Computed values

## MoCl6 (P-31m, trigonal), P = 2 GPa
HSE06+D3 results
remark: doubtful
hole mass (harmonic mean over directions): 0.758 m_e

## Zn5S3Se2 (R3m, rhombohedral)
DFT (PBEsol) results
mean electron mass: 0.14 m_e

## Ba2PbScTi2O9 (P-3m1)
MACE-MPA-0 (machine-learned potential) results
remark: without LO-TO splitting
top optical phonon: 692 cm-1

## C5H5Cl3GaN (P21/c)
rVV10 results
energy of formation: -0.46 eV/atom

## NiRbO6I (P312, trigonal), P = 4.5 GPa
HSE06 hybrid DFT results
onset of strong absorption (10 per μm): 3.416 eV
reflectance at 589 nm: 12.95 %
refractive index at 589 nm: 2.124
extinction coefficient at 589 nm: 0.000
refractive index at 193 nm: 1.764
extinction coefficient at 193 nm: 1.078

## Cd2OSe (P4/nmm)
HSEsol results
calculated band gap: 0.37 eV

## RbYIn2I6 (R3)
DFT (PBEsol) results
remark: doubtful
mean electron mass: 1.76 m_e

## Pd2Co5 (Immm, orthorhombic), collinear AFM, moments changing sign from one (110) plane to the next
GAM results
density of states within about 0.4 eV of the Fermi level: 1.581 states/eV per atom
largest spin moment on one atom: 1.834 μB

## Cu6Si2O7 (C2/m)
LDA+U results
calculated band gap: 0.59 eV

## 3R-Lu2CCl2, +2% [1-100] uniaxial strain
PET-MAD-S 1.6+D3(BJ) (machine-learned potential) results
energy relative to the unstrained cell: 3.731 meV/atom
uniaxial stress, positive in tension: 2.955 GPa

## La2YIn3Te6 (C2/m)
r2SCAN meta-GGA results
energy of formation: -1.22 eV/atom

## C2Cl2FNS (P212121, orthorhombic), (001) biaxial strain, ε = +1.2%
rVV10 results
mean electron mass: 2.70 m_e